DFT results

compound  symmetry  system  functional  remark  energy difference ΔE with respect to the P4mm ordered configuration [meV atom⁻¹]
orthorhombic SnPb3O4  Imma  -  SevenNet-l3i5 (machine-learned potential)  doubtful: it includes the strain energy of another functional's geometry  -14.46
orthorhombic Cd2AgCCl  Imma  Cm atomic arrangement  PET-OMAD-S (machine-learned potential)  -  -7.296
tetragonal Zr2CN  P4/mmm  P4/mmm atomic arrangement with 67% mixed pairs  RPBE  doubtful: it includes the strain energy of another functional's geometry  -12.08
tetragonal Zn2Mn3Cr3C2  P-4m2  -  MACE-MPA-0 (machine-learned potential)  -  6.095
tetragonal HgSnPb2Te4  P4/mmm  -  DFT-PBE  doubtful: it includes the strain energy of another functional's geometry  0.797
orthorhombic AlGa2ScN4  Cmm2  -  DFT (LDA)  doubtful: it includes the strain energy of another functional's geometry  -14.34